Calculated properties

RuSeS [P2₁3, no. 198]
functional: HSE06+D3
net magnetization: 0.00 μB/atom

inverse perovskite Ca₃SnN
functional: DFT-r2SCAN
net magnetization: 0.09 μB/atom

Pr₇GaNb₈O₃₂ [C2, no. 5]
functional: DFT-r2SCAN
remark: 4f moments left out
net magnetization: 0.00 μB/atom

ZnAlAsSe [R3m, no. 160]
functional: r2SCAN+rVV10
net magnetization: 0.00 μB/atom

Y₅SnTe₄ [I4/m, no. 87]
functional: DFT-r2SCAN
net magnetization: 0.00 μB/atom

Ti₄SiN₃ [P6₃/mmc, no. 194]
functional: r2SCAN+rVV10
net magnetization: 0.00 μB/atom

CoAl₇Si₈O₂₈ [P1, no. 1]
functional: DFT-r2SCAN
remark: the magnetic order is undecided
net magnetization: 0.09 μB/atom

K₃Si(NO₃)F₆ [P6₃/mmc, no. 194]
functional: r2SCAN+rVV10
net magnetization: 0.00 μB/atom

rutile palladium(IV) oxide
functional: DFT-r2SCAN
remark: the magnetic order is undecided
net magnetization: 0.05 μB/atom

Ag₂GeTe₂Se [Cmc2₁, no. 36]
functional: r2SCAN+rVV10
net magnetization: 0.00 μB/atom

Sc3AlO6 [R-3]
functional: r2SCANh
net magnetization: 0.00 μB/atom

BaBe(PO₄)F [Cc, no. 9]
functional: r2SCAN+rVV10
net magnetization: 0.00 μB/atom

TiSn₂₃Ge₈Te₃₂ [Cm, no. 8]
functional: r2SCAN+rVV10
remark: the magnetic order is undecided
net magnetization: 0.03 μB/atom

Sc2Ti2N3 [R-3m]
functional: DFT-r2SCAN
net magnetization: 0.00 μB/atom

LiSr₁₇Cu₁₈P₁₈ [P3m1, no. 156]
functional: DFT-HSE06
net magnetization: 0.00 μB/atom

Fe-langasite Sr₃Fe₃TaSi₂O₁₄
functional: PBE0
remark: the magnetic order is undecided
net magnetization: 0.22 μB/atom

Sr₃Ni₂In₃ [C2/m, no. 12]
functional: DFT-r2SCAN
net magnetization: 0.00 μB/atom

zircon-type ScAsO4 [I41/amd]
functional: DFT-r2SCAN
net magnetization: 0.00 μB/atom

ordered CuAlSe₁.₅S₀.₅ [C2, no. 5]
functional: DFT-HSE06
net magnetization: 0.00 μB/atom

Li3Sc(BO3)2 [P21/c]
functional: DFT-r2SCAN
net magnetization: 0.00 μB/atom

W₃TeO₁₂ [P1, no. 1]
functional: DFT-r2SCAN
net magnetization: 0.00 μB/atom

Fe₂NiB [I4̄, no. 82]
functional: DFT-r2SCAN
net magnetization: 1.39 μB/atom

Er₃CuAl₃Ge₂ [P6̄2m, no. 189]
functional: DFT-r2SCAN
remark: 4f moments left out
net magnetization: 0.00 μB/atom

Y₄SnS₂ [Cmcm, no. 63]
functional: DFT-r2SCAN
net magnetization: 0.00 μB/atom